{"compound": "Si(100)-(2×1), with one H on each dimer atom versus amorphous Si3N4 with 4.3 NH2 and 4.3 NH per nm²", "system": "initial uptake of Si2Cl6 with no inhibitor, partial pressure of the precursor: 10 Pa", "method": "transition-state theory on ωB97M-V//r²SCAN+rVV10 (no better than guessing on published processes)", "remark": "r2SCAN+rVV10 missed its lab check on sticking probabilities; first steps on ideal surfaces, not a film's selectivity; one patch of a glass that a learned potential made; the limits are for a further step that takes 1 s or no time; the slab has a lower form; this approach missed its lab check on selectivity", "lower limit of log10 of the uptake rate on H-terminated Si over that on Si3N4 (250 °C)": -17.5, "lower limit of log10 of the uptake rate on H-terminated Si over that on Si3N4 (400 °C)": -13.2, "lower limit of log10 of the uptake rate on H-terminated Si over that on Si3N4 (550 °C)": -10.5, "upper limit of log10 of the uptake rate on H-terminated Si over that on Si3N4 (250 °C)": -14.2, "upper limit of log10 of the uptake rate on H-terminated Si over that on Si3N4 (400 °C)": -10.6, "upper limit of log10 of the uptake rate on H-terminated Si over that on Si3N4 (550 °C)": -8.4}